Simulation summary

## ScTi2Ga4 in I4/mmm, No. 139
hybrid DFT (HSE06) results
calculated band gap: 0.00 eV

## CaZn in R-3m, No. 166
hybrid DFT (HSE06) results
calculated band gap: 0.00 eV

## BaPd2InGe(100) surface in P4/nmm, No. 129, film thickness 6.7 Å
HSEsol results
calculated band gap: 0.00 eV

## La3Pt2Si4 in C2/m
DFT-PBEsol results
calculated band gap: 0.00 eV